Simulation summary

With LAK on r²SCAN geometries, we obtain for a Ga atom (bonded to 4 O at 1.82 to 1.91 Å) in amorphous InGaZnO4 (cooled at 3 K/ps) (defect-free, quenched sample 7) (remark: such values missed their lab check; a learned potential made the glass) a ⁷¹Ga quadrupolar coupling constant C_Q of 14.0 MHz.